{"compound": "F-terminated α-quartz SiO₂(0001) (9.7 F/nm²)", "system": "etch step (*O)SiF3 + H2O(g) → *OH + SiF3(OH)(g) (H2O breaking the last Si-O back bond; once the site has reacted with 1 HF), 1.44 nm² supercell", "method": "transition-state theory on HSE06-D3(BJ)//r2SCAN+rVV10 with a ωB97M-V cluster correction", "remark": "r2SCAN+rVV10 missed its lab check on barriers", "log10 of the rate of crossing the barrier in s⁻¹ (from the gas at 1 Torr, per free site, 25 °C)": -13.8, "log10 of the rate of crossing the barrier in s⁻¹ (from the gas at 1 Torr, per free site, 250 °C)": -7.3, "log10 of the rate of crossing the barrier in s⁻¹ (from the gas at 1 Torr, per free site, 600 °C)": -3.7, "log10 of the rate constant of crossing the barrier in s⁻¹ (from the adsorbed state, 25 °C)": -7.9, "log10 of the rate constant of crossing the barrier in s⁻¹ (from the adsorbed state, 250 °C)": 0.1}